First-principles data

DFT (LDA) run on MgSc2MoO6 (space group R3) finished: largest local magnetic moment (spin contribution) = 0.945 μ_B
r²SCAN-L run on La2PtGe3 (space group Pmm2) finished: density of states within about 0.4 eV of the Fermi energy = 0.455 states/eV per atom
r²SCAN+SOC run on monoclinic NbW₄Mo intermetallic (space group #12), (100) surface plane, 3.9 Å thick finished: electron work function = 4.3 eV
DFT (LDA) run on hexagonal scandium telluride Sc₈Te (101̄0) surface (space group #189), 14.5 Å thick finished: electron work function = 2.7 eV
MGGAC run on InAl3GaSb5 (space group Cm) finished: hole effective mass (harmonic mean over directions) = 0.258 m0, median optical transition energy = 4.278 eV
MS0 run on tetragonal Ba₂SrMg intermetallic (space group #123), (110) surface plane, 18.3 Å thick (remark: doubtful: it includes the strain energy of another functional's geometry) finished: surface energy γ = 0.4 J m⁻²
TASK run on monoclinic magnesium cadmium tin oxide MgCd₃Sn₂O₈ (space group #6) finished: average electron effective mass = 0.26 m0
DFT-r2SCAN run on CaCuO2 (space group Cmcm) finished: lattice parameter a = 3.310 Å, unit cell dimension b = 15.69 Å, lattice parameter c = 3.839 Å
DFT-r2SCAN run on CsCl-type thorium monoantimonide (110) surface, 16.2 Å thick finished: electron work function = 3.5 eV
rVV10 run on Zr2TaSe6 (space group R-3), sheet, 1 layer finished: heat of formation = -1.0 eV atom⁻¹
DFT-PBEsol run on monoclinic strontium ruthenium oxide Sr₂Ru₃O₈ (110) surface (space group #12), 10.8 Å thick finished: magnetic moment = 0.0 μB per atom
DFT-HSE06 run on monoclinic IrSbP (001) surface (space group #14), 5.8 Å thick finished: electron work function = 4.7 eV
DFT-PBEsol run on tetragonal K₄Sr₃CdBi₄ intermetallic (space group #121) finished: theoretical band-gap energy = 0.4 eV
DFT-PBEsol run on monoclinic Ge₅Si (space group #10), neutral V_Ge center (site 1 of 5), supercell size: 72 atoms, chemical potential limit: Si-rich (remark: doubtful) finished: formation energy E_f = 2.4 eV
r²SCAN+D3(BJ) run on TaW3S4Se4 (space group Imm2) finished: lattice parameter a = 3.273 Å, unit cell dimension b = 25.41 Å, lattice parameter c = 5.663 Å
DFT-PBEsol run on monoclinic In₅Sn₆ intermetallic (space group #12), (100) surface plane, 9.1 Å thick finished: electron work function = 4.2 eV